Calculations on the (001) face of ruarsite (RuAsS) [No. 14] (terminated by As over S) with DFT-r2SCAN yield an outer atoms move out from slab middle (As) of -0.24 Å.